Computed values

r2SCAN+rVV10//rev-vdW-DF2 run on splitting of surface-bound Al(C2H5)2(acac) into Al(C2H5)2 and acac adsorbates on the IrAl(110) surface terminated by aluminum and iridium, acac: acetylacetonate (remark: this method puts whole depositions too far uphill; a bond is so stretched that an adsorbate may be little more than its pieces) finished: reaction energy (each species adsorbed separately) = 0.51 eV
r2SCAN+rVV10 run on clean Mo(110), reaction MoCl5 → MoCl4* + Cl* at a full inhibitor layer of hexafluoroacetylacetone (enol) (bound by Hhfac → C5HO2F6* + ½ H2; 2.6 per nm²), surface cell area 1.54 nm² (remark: not checked against measurements) finished: reaction energy (from the separated reactants to the adsorbed products) = -1.34 eV
rev-vdW-DF2 run on reaction IrCp(CO)2* → Ir(CO)2* + (Cp)* on Ir(111) (remark: this method puts whole depositions too far uphill) finished: reaction energy (each species adsorbed separately) = -0.21 eV
RPBE//rev-vdW-DF2 run on H-transfer step from adsorbed CH3C(C)CH3 to the W(110) surface, CH3C(C)CH3* → CH3C(C)CH2* + H* (remark: not checked against measurements) finished: reaction energy (each species adsorbed separately) = -0.53 eV